Crystal  Space group  Case  Theory  Remark  Computed band-gap energy [eV]
SrPtIn  -  (001) film, about 14 Å thick (on the ordered crystal's own axes), with Au for the outermost Pt  HISS  -  0.0
Pd6NiIn5  #71  -  DFT-LDA  -  0.0
Zr2VCo2Cu  #12  -  HSE12s  -  0.0
BaAu2InSn  #119  (1 0 0) slab, slab thickness = 9.3 Å  DFT (PBEsol)  -  0.0
LiCdI3  #12  -  HSE06+D3  -  3.6
MnTiF6  Fm-3m  (001) surface, 11.9 Å film  HSE06 hybrid DFT  -  3.9
V6TeSe  #200  -  PBEsol+DMFT  -  0.0
DyTiGe  -  film with its surfaces parallel to the (001) planes, ~8 Å thick, outermost Dy replaced by Sc  rev-vdW-DF2+U  -  0.0
Fe4ZnGa  #12  (1 0 0) slab, slab thickness = 14.0 Å  HSE06 hybrid DFT  -  0.0
Hf3S3Se2Te  #146  two-dimensional structure, 2-layer stack  DFT-LDA  -  0.4
Co5RuGe2Si  Amm2  -  HSE06 hybrid DFT  doubtful: it relaxed to a cell whose proportions differ from the given one's by over 8%  0.0
HfZrRuCo  #216  -  HSE06 hybrid DFT  -  0.0
TiIrCoSi  #216  (1 1 0) slab, slab thickness = 6.3 Å  DFT (PBEsol)  not the ground state  0.0
Hf3ZrPt4Al2Bi2  #5  -  vdW-DF  -  0.9
Fe2Hf3Si4  C2/m  (010) surface, 3.9 Å film  HSE06 hybrid DFT  -  0.0
Ni7GaP2  #139  (1 0 0) slab, slab thickness = 5.4 Å  r²SCAN+rVV10  -  0.0
Cu2GeSSe2  #36  -  HSE06 hybrid DFT  -  1.1
La2TaN3O  #71  (1 0 0) slab, slab thickness = 7.9 Å  HSE06 hybrid DFT  -  1.9
MgAs2  -  (001) film, about 8 Å thick, with Sb for the outermost As  HSE06 hybrid DFT  -  1.5
WPd12  Im-3  (001) surface, 3.7 Å film  r2SCAN meta-GGA  -  0.0
Tl2ReBr6  #12  two-dimensional structure, 2-layer stack  HSE06 hybrid DFT  not the ground state  2.2
MAX-phase Ti2GaC  -  (10-10) slab, slab thickness = 10.5 Å  HSE06 hybrid DFT  -  0.0
La3FeAl3Si2  #189  -  HSE06 hybrid DFT  -  0.0
tetragonal scheelite bismuth orthovanadate  -  -  RS-DDH  -  3.5